r2SCAN+rVV10 gives the etch step F2(g) → F (on a further H) + F (on the site's own Si), with the surface's Si-Si (the named bond) and Si-H parted, which frees HF, with the surface's Si-Si formed (the first reaction of F2 near the Si-Si back bond of (*Si)(*SiH)2SiF) on Si(110), with one H on each top Si atom (1.25 nm² cell) (remark: this method missed its lab check on barriers; another bond may react more easily; no saddle was found) an activation energy relative to the start of the reaction path of 0.00 eV.
rev-vdW-DF2//r2SCAN+rVV10 gives the etch step (*N)Si(OH)3 + H2O(g) → *NH + Si(OH)4(g) (H2O breaking the last Si-N back bond; once the site has reacted with 2 H2O; the site also has a dative bond to *NH2) on β-Si3N4(10-10) with 4.5 NH2 and 4.5 NH per nm² (1.32 nm² cell) (remark: r2SCAN+rVV10 missed its lab check on barriers; a barrierless path may exist; a higher saddle may lie on the way; a lower path may exist) an energy barrier from the adsorbed reactants to the transition state of 1.15 eV, a ΔETS vs. isolated reactants of 0.44 eV, an Ea,rev (from adsorbed products) of 1.98 eV and an effective barrier (largest energy rise from an earlier to a later state along the pathway, including desorption) of 1.36 eV.
rev-vdW-DF2//r2SCAN+rVV10 predicts that the etch step (*Ge)3Ge(OCH3) + HCl(g) → (*Ge)2GeCl(OCH3) + *GeH (HCl breaking the Ge-Ge back bond) on Ge(111), with one H on each top Ge atom (1.25 nm² cell) (remark: r2SCAN+rVV10 missed its lab check on barriers) has an intrinsic activation energy (relative to the adsorbed reactant) of 1.82 eV, a ΔETS (relative to the separated reactants) of 1.39 eV and a reverse barrier of 1.17 eV.
HSE06-D3(BJ)//r2SCAN+rVV10 predicts that the etch step (*O)3Si(OH) + HF(g) + NH3(g) → (*O)3SiF + H2O(g) + NH3(g) (HF replacing OH, with NH3 as the proton's relay) on α-quartz SiO2(10-10) with 7.6 vicinal silanols per nm² (1.31 nm² cell) (remark: r2SCAN+rVV10 missed its lab check on barriers; a higher saddle may lie on the way; a proton is already shared or passed in the adsorbed state; the saddle covers only a later part of the step) has an energy barrier from the adsorbed reactants to the transition state of 1.28 eV and an effective barrier (largest energy rise from an earlier to a later state along the pathway, including desorption) of 1.78 eV.
RPBE//r2SCAN+rVV10 gives the reaction Al(CH3)3(g) → Al(CH3)2* + CH3* (dissociative adsorption; Al(CH3)2 goes to the N rest atom and CH3 to the In adatom) at an adatom and the nearest rest atom (bare In and bare N) on clean InN(000-1)-2×2 with In adatoms (1.30 nm² cell) (remark: r2SCAN+rVV10 missed its lab check on barriers) an activation barrier from the adsorbed state of 0.03 eV, an energy of the transition state above the separated reactants of -1.23 eV and a reverse barrier of 1.10 eV.
ωB97M-V//r2SCAN+rVV10 gives the etch step *TiBr3 + HBr(g) → *TiBr3-Br + H (on 1 O), where Br is shared with Ti (HBr splitting its H-Br bond; once the site has reacted with 3 HBr) on pristine anatase TiO₂(001) (cell area 1.28 nm²) (remark: not checked against measurements; a higher saddle may lie on the way; the saddle covers only a later part of the step; the surface is metastable, as it has a lower form) an energy barrier referenced to an intermediate of 1.23 eV and a ΔETS (relative to the separated reactants) of 0.14 eV.
r2SCAN+rVV10 predicts that the etch step (*C)3Si• + Br2(g) → (*C)3SiBr + Br(g) (the dangling bond taking Br from Br2) on 4H-SiC(0001), with one H on each top Si atom (0.98 nm² cell) (remark: this method missed its lab check on barriers; no saddle was found; on the hexagonally stacked one of this polytype's two terraces; semilocal DFT tends to lower or remove radicals' barriers) has an activation energy relative to the start of the reaction path of 0.00 eV and an effective barrier (largest energy rise from an earlier to a later state along the pathway, including desorption) of 0.35 eV.
HSE06-D3(BJ)//r2SCAN+rVV10 gives the reaction O-H* + TiCl4 → O-TiCl3* + HCl (first ligand exchange) on α-Al₂O₃(0001) after chlorination, with 5.1 terminal Cl/nm² and 5.1 bridging OH/nm² (simulation cell of area 1.37 nm²) (remark: r2SCAN+rVV10 missed its lab check on barriers) an Ea (from the adsorbed state) of 1.91 eV, a ΔETS (vs. separated reactants) of 1.53 eV, a ΔE‡_rev, largest minimum-to-saddle increase of 0.29 eV and an effective barrier with desorption included (largest climb from any state to a later one along the reaction path) of 1.91 eV.
r2SCAN+rVV10 predicts that the reaction Si2H6(g) → SiH3* + SiH3* (dissociative adsorption) at the two atoms of one dimer (bare As and bare As) on clean AlAs(001)-c(4×4)β (the dimer is the middle one of its block, 1.28 nm² cell) (remark: this method missed its lab check on barriers) has an Ea (from the adsorbed state) of 1.78 eV, a ΔETS (vs. separated reactants) of 1.43 eV and an overall barrier height, max(Ej − Ei) over all states i and later states j of 1.78 eV.
r2SCAN+rVV10 predicts that the reaction Ga(CH3)2* → GaCH3* + CH3* (decomposition of an adsorbed fragment; the group's CH3 moves to a surface Ga atom that is bonded to its site, and its Ga atom bonds to a surface Ga atom that is bonded to its site) at two bonded surface atoms (Ga-CH3 and P-Ga(CH3)2) on otherwise clean GaP(110) (1.25 nm² cell) (remark: this method missed its lab check on barriers) has an Ea of 0.53 eV and a reverse barrier of 0.36 eV.
HSE06-D3(BJ)//r2SCAN+rVV10 with a ωB97M-V cluster correction predicts that the reaction B(C2H5)2* → BH(C2H5)* + C2H4(g) (β-hydride elimination; the group's β H atom goes to the B atom that bore the alkyl) at the two atoms of one dimer (Ge-B(C2H5)2 and Ge-H) on otherwise H-covered Si(001)-2×1, with its top layer of Ge (simulation cell of area 2.36 nm²) (remark: not checked against measurements; no saddle was found) has an Ea of 1.66 eV.